First-principles data

Sb2STe2 in R3m
functional: PBE+D3
remark: without LO-TO splitting
highest optical phonon frequency at Γ: 205 cm-1

KNO3 in R3m
functional: DFT-PBE
remark: without LO-TO splitting
highest optical phonon frequency at Γ: 1341 cm-1